DFT results

With DFT-r2SCAN, we obtain for PtRe₂Ti₃ (space group No. 123) a magnetic moment of 0.00 μB per atom.
Calculations on BiB15Se16 (space group Cm) with r2SCAN+D4 yield a mean atomic volume of 17.4 A^3/atom.
With DFT-r2SCAN, we obtain for the (20-23) surface of YHgIn (space group P63mc) a surface energy of 1.12 J/m2.
Calculations on Li2MgSnSe4 (space group I-4) with r2SCAN+rVV10 yield a magnetic moment of 0.00 μB per atom.
Calculations on CuDyPbSe₃ (space group No. 62) with DFT-r2SCAN yield a theoretical density of 7.64 g/cm3 and a decomposition energy (negative if stable) of -10 meV per atom. As measured, CuDyPbSe3 (orthorhombic) has a density of 7.734 g/cm³ (calculated from X-ray cell).
With r2SCANh, we obtain for TiIn23Al8P32 (space group P-42m) (remark: the magnetic order is undecided) a maximum local moment m_max of 0.78 μB and a magnetization of 0.01 T.
With r2SCAN+rVV10, we obtain for AuO₄₈Ru₁₁ (space group No. 1) a theoretical density of 3.87 g/cm3, a decomposition energy (negative if stable) of 190 meV per atom and a crystal binding energy relative to isolated atoms of 4.10 eV atom⁻¹.
Calculations on monoclinic Li₂O₃Zr (space group No. 15) with the study of doping limits (r2SCAN, against HSE06's band edges) yield an n-type Fermi-level limit below EC of 0.42 eV and a p-type dopability limit above the valence band edge of 1.80 eV.
With DFT-r2SCAN, we obtain for Ca₄₇NiO₁₆Sn₁₆ (space group No. 42) an E_f of -1.77 eV atom⁻¹.
Calculations on Mn₄O₂₄Sb₄Sr₇Zn (space group No. 1) with DFT-HSE06 yield a magnetic moment of 0.40 μB per atom.
With DFT-r2SCAN, we obtain for a (105)-oriented surface of Eu₂Pr (space group No. 139) a surface energy of 0.62 J/m2.
Calculations on Gd₂O₅Zr (space group No. 63) with a search for other structures (r2SCAN, from learned potentials' guesses) yield an energy of the lowest competing structure found in a search relative to this crystal of -39 meV per atom.
Calculations on AlNZr₂ MAX phase with DFT-PBEsol yield a theoretical density of 5.77 g/cm3, a decomposition energy (negative if stable) of 26 meV per atom and a DOS at the Fermi level of 0.39 per eV per atom.
Calculations on O₆SnTi₂ (space group No. 162) with HSE06 with spin-orbit coupling where it matters, at 300 K yield a HSE06 electron DOS mass of 1.30 mₑ.
Calculations on N₂V₃ (space group No. 167) (anion: N) with DFT-r2SCAN yield a hydrolysis reaction energy ΔE for NH₃ generation of -0.98 eV per H₂O.
With r2SCAN+rVV10, we obtain for BiCaSe₄Y (space group No. 10) a magnetic moment of 0.00 μB per atom.
Calculations on ScAsS (space group P4/nmm) with DFT-r2SCAN yield an E_f of -1.51 eV atom⁻¹.
With DFT-r2SCAN, we obtain for ordered ZnSe₀.₈S₀.₂ (space group No. 160) a theoretical density of 5.07 g/cm3, a decomposition energy (negative if stable) of 8 meV per atom and a crystal binding energy relative to isolated atoms of 2.90 eV atom⁻¹.
Calculations on Al₂InN₃ (space group No. 36) with DFT (LDA) yield a theoretical density of 5.04 g/cm3 and a decomposition energy (negative if stable) of 5 meV per atom.
With DFT-HSE06, we obtain for SrIn2P2 (space group P63/mmc) a calculated bandgap energy of 0.94 eV.
Calculations on Rb2NaMoCl6 (space group Fm-3m) with r2SCAN+U+rVV10 yield a maximum local moment m_max of 2.13 μB, a magnetization of 0.00 T and an energy change from FM to the most stable non-FM ordering of -3 meV per magnetic atom.
With DFT-r2SCAN, we obtain for the (110) surface of Ho2Sn2O7 (space group Fd-3m) (remark: 4f levels left out) an E_vac − E_VBM of 4.38 eV.
With DFT-r2SCAN, we obtain for Al₂₈C₃₅NNb₁₄ (space group No. 146) (no spin) a theoretical density of 4.77 g/cm3, a crystal binding energy relative to isolated atoms of 6.25 eV atom⁻¹ and a DOS at the Fermi level of 0.12 per eV per atom.
With DFT-r2SCAN, we obtain for a (101)-oriented surface of Ni₄SrZn₈ (space group No. 139) (no spin) a surface energy of 1.25 J/m2.
Calculations on a (101̄2)-oriented surface of As₂CaZn₂ (space group No. 164) with r2SCAN+rVV10 yield a surface energy of 0.83 J/m2.
With G0W0@r2SCAN, we obtain for CdCsLuTe₃ (space group No. 63) a calculated QP gap at the G0W0 level of 2.81 eV.
With RPBE, we obtain for a (101̄4)-oriented surface of CeGeZn (space group No. 194) (remark: on (10−14), C next to Zn, O to Ce) a ΔE‡(CO₂* dissociation, RPBE) of 0.66 eV.
Calculations on SbAsSe3 (space group P21/c) with DFT-r2SCAN yield a theoretical density of 4.83 g/cm3, a decomposition energy (negative if stable) of 14 meV per atom and a crystal binding energy relative to isolated atoms of 2.80 eV atom⁻¹.
Calculations on B20 CrGe (space group P213) with DFT-PBEsol yield an E_f of -0.05 eV atom⁻¹.
With RPBE, we obtain for a (0001)-oriented surface of HfNZr (space group No. 156) (slab: large) a RPBE ΔE_ads(*H) of -1.32 eV, a RPBE adsorption energy of OH of -2.42 eV and a relative adsorption energy Ead(H) − Ead(OH) at the RPBE level of 1.10 eV.
With DFT-r2SCAN, we obtain for the (010) surface of Zr3GaN (space group Cmcm) a surface energy of 2.18 J/m2.
Calculations on a (001)-oriented surface of Ba₈Cu₈O₁₉ (space group No. 1) with DFT-r2SCAN yield a surface energy of 0.76 J/m2.